Simulation summary

compound, symmetry, functional, remark, formation energy referenced to the Pbam phases of BaNb2O6 and SrNb2O6 [meV per atom]
BaSrNb4O12, P2/m, BLYP, doubtful: it includes the strain energy of another functional's geometry, 3.970